DFT results

## Zn7Hf6 (space group R-3m)
r2SCAN meta-GGA results
average partial charge on hafnium by Bader partitioning: 0.77 e
average partial charge on zinc by Bader partitioning: -0.66 e

## Rb2KCdF6 (space group P21/c)
r2SCAN meta-GGA results
average partial charge on rubidium by Bader partitioning: 0.91 e
average partial charge on potassium by Bader partitioning: 0.89 e
average partial charge on cadmium by Bader partitioning: 1.63 e
average partial charge on fluorine by Bader partitioning: -0.72 e